First-principles data

Compound & System & Functional & Remark & log₁₀ of uptake rate on oxidized Co over SiO$_2$ (lower limit, 250 °C) & log₁₀ of uptake rate on oxidized Co over SiO$_2$ (lower limit, 350 °C) & Upper limit of the base-10 logarithm of the uptake rate on oxidised cobalt relative to SiO$_2$ at 250 °C & Upper limit of the base-10 logarithm of the uptake rate on oxidised cobalt relative to SiO$_2$ at 350 °C \\
\hline
wurtzite CoO(0001) with 5.7 bridging OH per nm² (a model of cobalt's native oxide) versus amorphous SiO2 with 4.1 OH per nm² & initial uptake of tricarbonyl(trimethylenemethane)ruthenium after the inhibitor acetylacetone (enol) (100 Pa; a full layer wherever it stays), precursor at 10 Pa & transition-state theory on r²SCAN+rVV10 (no better than guessing on published processes) & this method missed its lab check on sticking probabilities; first steps on ideal surfaces, not a film's selectivity; one patch of a glass that a learned potential made; the limits are for a further step that takes 1 s or no time; the reference surface relaxed to a lower form; the slab has a lower form; this approach missed its lab check on selectivity; uptake on oxidised Co is rough & -15.0 & -12.4 & -13.5 & -9.2 \\